Formula & Symmetry & Theory & Result \\
\hline
PtZrSe4 & P2/c, No. 13 & r2SCAN+rVV10 & net magnetization 0.00 Bohr magnetons per atom \\
YHI & R-3m, No. 166 & r2SCAN+rVV10 & formation energy from the elements -1.20 eV atom⁻¹ \\